Relaxed structures from a DFT study of the Al vacancy at the As core of the 30° Shockley partial in AlAs (F-43m)

They can include metastable forms and reference structures, such as a clean host or a free molecule. Learned potentials proposed many of the starting structures, and made any amorphous part.

The defect in the dipole's cell (Al287As288, charge -3), relaxed in r2SCAN:
575
Lattice="21.4726 -19.6914 0.9582 20.3661 19.6914 -0.876 0 0 16.0645" pbc="T T T"
As 12.509 9.408 -0.39
Al 14.843 10.218 -0.264
Al 28.77 10.252 -0.306
As 17.199 6.118 -0.221
As 24.182 6.132 -0.178
Al 19.517 6.935 -0.181
Al 26.492 6.951 -0.23
As 19.508 9.399 -0.19
As 26.465 9.406 -0.229
Al 21.827 10.219 -0.181
As 14.876 12.689 -0.232
Al 17.209 13.505 -0.153
Al 24.153 13.504 -0.168
Al 24.243 3.674 -0.124
As 21.836 12.679 -0.14
As 17.278 15.968 -0.06
As 24.181 15.959 -0.085
Al 15.092 0.332 0.029
Al 19.614 16.804 -0.035
Al 26.904 -2.861 0.218
Al 13.044 -2.836 0.322
As 31.692 -3.595 0.367
Al 10.746 -6.259 0.48
Al 31.672 -6.083 0.468
As 10.799 -3.867 0.498
As 8.406 -7.005 0.606
Al 6.122 -2.886 0.726
Al 34.048 -2.819 0.827
As 6.123 -0.426 0.901
Al 3.905 0.443 0.982
As 41.279 -0.423 1.072
Al 38.982 0.409 1.134
As 34.212 -0.374 1.229
As 4.234 2.889 1.21
Al 6.616 3.669 1.254
As 6.657 6.14 1.367
Al 34.543 3.754 1.479
As 34.584 6.202 1.516
Al 9.015 6.915 1.518
As 11.42 2.768 1.602
As 32.235 3.023 1.636
Al 11.346 10.256 1.594
Al 13.729 3.629 1.727
As 13.692 6.112 1.682
Al 29.952 7.015 1.661
As 29.937 9.457 1.683
As 9.563 -0.628 1.841
Al 27.717 3.685 1.826
As 20.698 6.127 1.834
As 27.66 6.145 1.771
Al 16.016 6.931 1.77
Al 23.012 6.943 1.829
As 16.015 9.401 1.757
As 22.989 9.401 1.824
Al 18.341 10.218 1.815
Al 25.304 10.22 1.787
As 25.299 12.672 1.824
As 30.08 -0.426 1.917
Al 11.818 0.321 1.949
As 18.437 2.853 1.866
As 25.415 2.86 1.888
Al 20.749 3.666 1.89
As 18.364 12.683 1.857
Al 20.688 13.506 1.877
Al 23.067 16.804 1.947
As 23.252 -0.422 2.029
Al 18.585 0.397 2.043
Al 25.553 0.403 1.998
As 20.742 15.967 1.967
As 16.3 -0.42 2.077
As 18.759 -16.818 2.211
Al 21.077 -15.989 2.171
As 21.146 -13.528 2.247
Al 21.135 -6.147 2.247
As 21.078 -3.693 2.173
Al 16.426 -2.868 2.213
Al 23.39 -2.876 2.176
Al 16.528 -12.686 2.31
Al 23.474 -12.712 2.251
As 16.531 -10.235 2.334
As 23.493 -10.248 2.279
Al 18.844 -9.419 2.286
Al 25.824 -9.436 2.318
As 18.822 -6.965 2.266
As 25.813 -6.972 2.29
As 14.148 -3.734 2.329
As 28.097 -3.687 2.266
Al 30.42 -2.829 2.303
Al 32.213 0.67 2.303
Al 14.187 -6.167 2.364
Al 28.141 -6.147 2.359
Al 9.576 -3.007 2.423
As 30.495 -10.284 2.455
Al 11.894 -9.438 2.473
As 11.88 -7.001 2.506
As 32.839 -6.948 2.507
Al 7.244 -6.199 2.626
Al 35.183 -6.163 2.724
As 7.257 -3.761 2.689
As 35.241 -3.699 2.816
Al 7.504 0.393 2.78
Al 37.596 -2.888 2.913
As 2.826 -0.423 2.998
Al 0.546 0.418 3.047
As 37.818 -0.431 3.12
Al 35.518 0.375 3.219
As 7.811 2.82 3.266
As 35.663 2.858 3.448
Al 10.206 3.556 3.548
Al 33.431 7.002 3.547
As 10.179 6.058 3.565
As 12.51 9.406 3.627
Al 31.14 3.828 3.677
As 31.1 6.259 3.666
Al 12.507 6.918 3.667
Al 28.781 10.254 3.708
As 14.929 2.841 3.798
As 28.884 2.862 3.824
As 17.201 6.122 3.797
As 24.187 6.135 3.836
Al 19.523 6.938 3.836
Al 26.497 6.961 3.784
As 19.511 9.402 3.826
As 26.471 9.416 3.785
Al 14.842 10.222 3.753
Al 21.832 10.223 3.836
As 14.868 12.694 3.787
Al 24.167 13.511 3.848
As 21.94 2.856 3.907
Al 17.253 3.655 3.86
Al 24.244 3.677 3.888
As 21.847 12.685 3.875
Al 17.202 13.505 3.867
As 24.221 15.974 3.928
As 19.798 -0.422 4.043
As 26.687 -0.419 4.039
Al 22.087 0.4 4.028
Al 28.988 0.384 3.961
As 17.259 15.968 3.965
Al 19.593 16.801 3.987
Al 15.07 0.384 4.05
As 22.219 -16.811 4.176
Al 17.601 -15.995 4.233
Al 24.558 -15.986 4.18
As 17.613 -3.701 4.213
As 24.575 -3.697 4.206
Al 19.911 -2.875 4.177
Al 26.894 -2.866 4.24
As 12.74 -0.436 4.162
As 17.669 -13.53 4.303
As 24.629 -13.523 4.265
Al 19.986 -12.707 4.263
Al 26.971 -12.716 4.32
As 20.002 -10.247 4.29
As 26.997 -10.245 4.34
Al 22.323 -9.428 4.283
As 22.307 -6.969 4.263
Al 17.662 -6.151 4.28
Al 24.63 -6.155 4.284
Al 12.968 -2.878 4.307
Al 15.379 -9.43 4.361
Al 29.336 -9.43 4.438
As 15.36 -6.987 4.354
As 29.345 -6.947 4.391
As 31.706 -3.587 4.378
As 13.069 -10.251 4.45
Al 10.7 -6.14 4.506
Al 31.676 -6.08 4.48
As 10.654 -3.668 4.53
As 8.4 -6.992 4.622
Al 6.185 -2.897 4.737
Al 34.085 -2.85 4.829
As 6.416 -0.432 4.857
Al 32.281 0.669 4.892
Al 4.093 0.411 4.965
As 41.208 -0.425 5.11
Al 38.917 0.412 5.174
As 4.266 2.872 5.216
As 34.42 -0.441 5.263
Al 6.629 3.668 5.27
As 6.664 6.139 5.372
Al 34.566 3.759 5.481
As 34.592 6.205 5.537
Al 9.015 6.919 5.54
Al 11.346 10.259 5.611
As 11.389 2.782 5.678
As 32.277 3 5.657
As 13.688 6.109 5.71
Al 29.947 7.023 5.692
As 29.937 9.463 5.706
Al 13.735 3.631 5.784
Al 27.708 3.69 5.816
As 27.656 6.15 5.785
Al 16.02 6.93 5.792
Al 23.019 6.945 5.844
As 16.015 9.4 5.772
As 22.992 9.403 5.84
Al 18.343 10.218 5.831
Al 25.307 10.219 5.805
As 25.299 12.672 5.845
As 18.457 2.856 5.889
As 25.408 2.861 5.902
Al 20.768 3.67 5.908
As 20.704 6.13 5.851
As 18.368 12.682 5.869
Al 20.692 13.507 5.89
As 16.329 -0.426 6.035
As 30.273 -0.36 5.959
Al 18.617 0.4 6.025
Al 25.527 0.404 6.03
As 20.751 15.969 5.973
Al 23.075 16.81 5.951
As 23.236 -0.425 6.058
As 18.742 -16.817 6.23
Al 21.064 -15.987 6.191
As 21.081 -3.696 6.2
Al 16.439 -2.878 6.207
Al 23.391 -2.878 6.198
Al 11.674 0.376 6.245
As 21.139 -13.525 6.265
Al 16.535 -12.688 6.329
Al 23.466 -12.702 6.27
As 23.493 -10.24 6.295
Al 18.848 -9.421 6.307
Al 25.824 -9.426 6.336
As 18.825 -6.968 6.291
As 25.82 -6.96 6.306
Al 21.138 -6.151 6.268
As 14.145 -3.718 6.298
As 28.121 -3.663 6.277
Al 30.45 -2.792 6.315
As 16.536 -10.238 6.362
Al 14.192 -6.165 6.36
Al 28.15 -6.129 6.371
As 30.497 -10.283 6.467
Al 11.898 -9.446 6.461
As 11.888 -7.008 6.463
As 32.836 -6.946 6.523
Al 7.246 -6.207 6.655
As 7.241 -3.765 6.742
Al 9.556 -3.004 6.658
Al 35.179 -6.161 6.75
As 35.227 -3.697 6.857
Al 37.58 -2.881 6.942
As 2.87 -0.414 6.944
Al 0.576 0.418 7.016
Al 7.382 0.435 6.986
As 37.765 -0.421 7.182
As 9.557 -0.601 7.271
Al 35.466 0.435 7.308
As 7.788 2.861 7.304
As 35.661 2.894 7.477
Al 10.196 3.588 7.641
As 10.172 6.083 7.588
Al 33.425 7.015 7.563
As 12.511 9.416 7.643
Al 31.119 3.766 7.669
As 31.11 6.216 7.674
Al 12.506 6.931 7.697
Al 28.773 10.249 7.729
As 14.96 2.852 7.825
As 28.851 2.888 7.83
As 17.212 6.136 7.816
Al 26.495 6.953 7.803
As 19.514 9.408 7.843
As 26.468 9.408 7.804
Al 14.847 10.223 7.771
As 14.878 12.691 7.801
Al 29.025 0.438 7.913
As 21.942 2.856 7.931
Al 17.272 3.674 7.881
Al 24.249 3.676 7.909
As 24.184 6.134 7.855
Al 19.532 6.946 7.853
Al 21.834 10.225 7.853
As 21.841 12.684 7.892
Al 17.211 13.507 7.88
Al 24.158 13.506 7.867
As 24.185 15.963 7.947
As 26.726 -0.409 8.03
As 17.279 15.969 7.973
Al 19.615 16.804 8
As 12.991 -0.454 8.138
As 19.767 -0.417 8.066
Al 15.238 0.401 8.057
Al 22.066 0.398 8.051
As 22.228 -16.811 8.181
Al 24.567 -15.989 8.187
As 17.595 -3.694 8.231
As 24.585 -3.69 8.223
Al 19.897 -2.872 8.192
Al 17.607 -15.988 8.259
As 17.672 -13.527 8.325
As 24.631 -13.525 8.271
Al 19.988 -12.704 8.284
Al 26.973 -12.722 8.334
As 20.007 -10.245 8.31
Al 22.328 -9.426 8.304
As 22.314 -6.967 8.281
Al 17.651 -6.146 8.297
Al 24.636 -6.15 8.301
Al 13.034 -2.909 8.331
Al 26.906 -2.86 8.251
As 26.997 -10.249 8.352
Al 15.366 -9.418 8.376
Al 29.331 -9.422 8.447
As 15.341 -6.969 8.372
As 29.34 -6.943 8.403
As 31.692 -3.594 8.399
As 13.049 -10.225 8.473
Al 10.756 -6.286 8.52
Al 31.671 -6.081 8.498
As 10.788 -3.881 8.537
As 8.409 -7.006 8.64
Al 6.126 -2.889 8.768
Al 34.047 -2.819 8.859
As 6.174 -0.42 8.922
Al 3.933 0.442 9.01
As 41.278 -0.423 9.109
Al 38.981 0.409 9.169
As 4.242 2.89 9.239
As 34.21 -0.374 9.262
Al 6.619 3.678 9.319
As 6.657 6.15 9.395
Al 34.543 3.754 9.513
As 34.585 6.202 9.551
Al 9.004 6.954 9.559
Al 11.348 10.266 9.63
As 11.432 2.805 9.691
As 32.235 3.024 9.669
As 13.701 6.134 9.726
Al 29.953 7.021 9.696
As 29.94 9.464 9.719
As 9.651 -0.589 9.807
Al 13.747 3.658 9.809
As 27.662 6.149 9.805
Al 16.027 6.943 9.814
As 16.021 9.412 9.792
Al 25.311 10.229 9.822
As 18.452 2.861 9.914
As 25.416 2.862 9.923
Al 20.762 3.673 9.928
Al 27.718 3.688 9.86
As 20.705 6.134 9.87
Al 23.019 6.95 9.864
As 22.996 9.408 9.857
Al 18.347 10.225 9.85
As 18.369 12.688 9.89
As 25.309 12.683 9.858
Al 20.693 13.51 9.911
As 30.079 -0.425 9.95
Al 25.555 0.404 10.033
As 20.749 15.971 9.999
Al 23.075 16.808 9.984
As 16.321 -0.412 10.116
As 23.253 -0.42 10.066
Al 18.603 0.404 10.071
As 18.759 -16.818 10.244
Al 21.077 -15.989 10.205
As 21.08 -3.691 10.211
Al 16.427 -2.863 10.236
Al 23.392 -2.875 10.211
Al 11.891 0.376 10.161
As 21.146 -13.527 10.281
Al 16.528 -12.686 10.345
Al 23.474 -12.71 10.288
As 23.494 -10.247 10.313
Al 18.846 -9.418 10.32
As 18.824 -6.964 10.303
As 25.813 -6.97 10.324
Al 21.137 -6.146 10.281
As 28.097 -3.686 10.299
Al 30.42 -2.828 10.336
Al 32.212 0.671 10.337
As 16.532 -10.234 10.371
Al 25.824 -9.434 10.354
Al 14.183 -6.14 10.392
Al 28.141 -6.146 10.392
As 14.137 -3.697 10.365
As 30.491 -10.256 10.477
Al 11.895 -9.423 10.513
As 32.841 -6.94 10.537
Al 9.599 -2.979 10.482
As 11.88 -6.981 10.559
Al 7.256 -6.186 10.664
As 7.277 -3.743 10.722
Al 35.185 -6.159 10.757
As 35.242 -3.696 10.848
Al 7.552 0.429 10.806
Al 37.597 -2.886 10.946
As 2.851 -0.42 11.026
Al 0.563 0.417 11.075
As 37.817 -0.431 11.153
Al 35.517 0.375 11.251
As 7.851 2.849 11.294
As 35.663 2.858 11.48
As 10.171 6.121 11.574
Al 33.431 7.009 11.58
Al 10.262 3.632 11.691
Al 31.14 3.83 11.71
As 31.101 6.262 11.7
Al 12.506 6.937 11.717
As 12.515 9.424 11.66
Al 28.785 10.273 11.743
As 14.928 2.842 11.845
As 17.205 6.128 11.834
Al 26.5 6.968 11.817
As 26.477 9.425 11.819
Al 14.846 10.232 11.789
As 14.872 12.702 11.819
As 21.941 2.858 11.946
As 28.885 2.863 11.857
Al 17.235 3.659 11.901
Al 24.245 3.679 11.923
As 24.19 6.139 11.87
Al 19.523 6.943 11.871
As 19.515 9.407 11.859
Al 21.835 10.228 11.869
As 21.853 12.69 11.907
Al 17.205 13.51 11.9
Al 24.174 13.519 11.884
Al 28.988 0.385 11.995
As 17.263 15.971 11.997
As 24.235 15.98 11.961
Al 19.597 16.803 12.019
As 19.787 -0.417 12.083
As 26.686 -0.419 12.075
Al 14.99 0.361 12.064
Al 22.078 0.401 12.062
As 22.223 -16.811 12.206
Al 24.562 -15.989 12.216
As 17.601 -3.691 12.246
As 24.574 -3.696 12.242
Al 19.899 -2.871 12.208
Al 17.601 -15.994 12.267
As 17.67 -13.53 12.337
As 24.633 -13.524 12.296
Al 19.987 -12.706 12.297
As 20.003 -10.245 12.325
Al 22.324 -9.427 12.318
As 22.307 -6.968 12.297
Al 24.63 -6.154 12.319
Al 17.656 -6.139 12.311
Al 26.894 -2.867 12.275
Al 12.969 -2.717 12.336
As 12.698 -0.308 12.348
Al 26.976 -12.717 12.361
As 26.999 -10.245 12.373
Al 15.375 -9.414 12.391
As 15.352 -6.969 12.383
As 29.346 -6.943 12.423
As 31.707 -3.585 12.411
As 13.069 -10.244 12.485
Al 29.337 -9.425 12.474
Al 31.677 -6.077 12.514
Al 10.698 -6.065 12.552
As 10.664 -3.587 12.598
As 8.411 -6.971 12.659
Al 6.204 -2.883 12.783
Al 34.085 -2.849 12.862
As 6.46 -0.424 12.883
Al 32.28 0.67 12.925
Al 4.131 0.409 12.993
As 41.215 -0.424 13.134
Al 38.922 0.412 13.203
As 4.27 2.871 13.245
As 34.42 -0.44 13.295
Al 6.639 3.649 13.309
As 6.674 6.13 13.403
Al 34.566 3.76 13.513
As 11.344 2.615 13.619
As 34.593 6.206 13.568
Al 9.024 6.926 13.579
Al 11.347 10.263 13.646
As 32.278 3.001 13.689
As 13.684 6.088 13.736
Al 29.947 7.029 13.724
As 29.937 9.469 13.737
Al 13.584 3.581 13.784
Al 27.708 3.691 13.849
As 27.657 6.152 13.817
Al 16 6.924 13.824
As 16.015 9.399 13.804
Al 25.308 10.226 13.838
As 18.445 2.854 13.923
As 25.408 2.861 13.935
Al 20.753 3.667 13.942
As 20.702 6.129 13.884
Al 23.016 6.946 13.877
As 22.993 9.404 13.872
Al 18.34 10.217 13.864
As 18.369 12.682 13.901
As 25.306 12.678 13.879
Al 20.693 13.508 13.922
As 30.273 -0.36 13.992
As 20.753 15.97 14.005
Al 23.079 16.811 13.983
As 16.289 -0.416 14.07
As 23.228 -0.424 14.093
Al 18.572 0.394 14.061
Al 25.521 0.403 14.063
Al 21.068 -15.988 14.222
As 21.072 -3.692 14.231
Al 16.404 -2.858 14.238
Al 23.384 -2.877 14.23
As 18.745 -16.816 14.261
As 21.142 -13.526 14.297
Al 23.47 -12.704 14.303
As 23.495 -10.241 14.328
Al 18.845 -9.414 14.338
As 18.819 -6.961 14.323
As 25.821 -6.961 14.34
Al 21.132 -6.146 14.299
As 14.117 -3.691 14.322
As 28.122 -3.665 14.311
Al 30.45 -2.792 14.348
Al 16.534 -12.682 14.36
As 16.533 -10.231 14.39
Al 25.827 -9.427 14.371
Al 14.181 -6.124 14.385
Al 28.152 -6.132 14.408
As 30.497 -10.276 14.503
Al 11.893 -9.426 14.49
As 11.882 -6.988 14.491
As 32.837 -6.942 14.556
Al 7.25 -6.179 14.689
Al 35.18 -6.159 14.783
As 7.271 -3.745 14.779
Al 9.557 -2.83 14.75
As 35.229 -3.695 14.89
Al 37.582 -2.88 14.974
As 2.875 -0.414 14.963
Al 0.582 0.417 15.04
Al 7.444 0.362 15.065
As 37.768 -0.42 15.211
Al 35.469 0.436 15.339
As 7.774 2.83 15.332
As 9.672 -0.461 15.41
As 35.663 2.894 15.508
Al 10.214 3.526 15.519
As 10.169 6.05 15.615
Al 33.425 7.015 15.591
Al 31.118 3.766 15.7
As 31.11 6.216 15.704
Al 12.492 6.915 15.708
As 14.913 2.811 15.817
Al 29.024 0.437 15.945
As 28.851 2.888 15.862
Al 17.214 3.647 15.899
As 12.866 -0.483 16.017
As 21.936 2.853 15.961
As 19.749 -0.417 16.098
As 26.725 -0.41 16.06
Al 22.05 0.396 16.084
As 22.229 -16.812 16.213
Al 24.57 -15.992 16.216
Al 19.883 -2.87 16.224
Al 17.608 -15.987 16.29
As 24.636 -13.527 16.302
Al 19.989 -12.704 16.314
As 20.006 -10.244 16.34
Al 22.327 -9.426 16.334
As 22.312 -6.966 16.311
Al 24.634 -6.15 16.333
Al 17.643 -6.137 16.328
As 17.58 -3.687 16.259
As 24.583 -3.691 16.253
As 17.672 -13.525 16.354
Al 26.982 -12.73 16.362
As 27 -10.254 16.386
Al 15.363 -9.411 16.404
As 15.334 -6.963 16.394
As 29.342 -6.949 16.441
As 13.048 -10.225 16.496
Al 29.336 -9.431 16.488
